Mg2HfZn3 [P4/mmm, no. 123] by PET-OMAD-S (machine-learned potential) → formation energy -0.14 eV per atom